Crystal, Symmetry, System, Functional, Remark, Highest zone-center phonon [cm-1]
WRuIr2, #119, -, HSE12s, without LO-TO splitting, 190
K2PtS2, #71, -, r2SCAN meta-GGA, without LO-TO splitting, 351
GeO, #44, pressurized to 1 GPa, DFT-LDA, without LO-TO splitting, 593
Rb2ZrF6, #225, -, GGA-PBEsol, without LO-TO splitting, 577
L12 VIr3, -, -, SevenNet-l3i5 (machine-learned potential), without LO-TO splitting, 171
WRu3Co2, #187, -, r2SCAN meta-GGA, without LO-TO splitting, 250
CdInAlSe4, #82, -, PET-OMat-S (machine-learned potential), without LO-TO splitting, 351
hcp Ag, P63/mmc, +2% biaxial strain in the (11-20) plane, EAM (force field), without LO-TO splitting, 153
Ag2InGaSe2Te2, #5, "(001)-plane biaxial strain: +3%, cell clamped out of plane", GGA-PBEsol, without LO-TO splitting, 196
BaCaMgTe3, #63, -, r2SCAN meta-GGA, without LO-TO splitting, 279
L12 CoPt3, -, under biaxial strain of -3% in the (001) plane, r2SCAN meta-GGA, without LO-TO splitting, 218
AgY2AsTe2, #119, in the AgIn2AsTe2 lattice, PET-MAD-S 1.6 (machine-learned potential), without LO-TO splitting, 237
TiPdTe4, #164, -, GGA-PBEsol, without LO-TO splitting, 263
SrMo2Si2C, #123, under +2.4% shear between [100] and [001], PET-OMAD-S (machine-learned potential), without LO-TO splitting, 590
Ba2MgCdZn2Se6, #12, under biaxial strain of -0.8% in the (010) plane, r2SCAN meta-GGA, without LO-TO splitting, 250
Hf2InN, #160, -, GGA-PBEsol, without LO-TO splitting, 534